RPBE predicts that C16 Zr<sub>2</sub>Ni(211) surface (space group I4/mcm, #140) has an E<sub>ad</sub> of O using RPBE of -2.75 eV.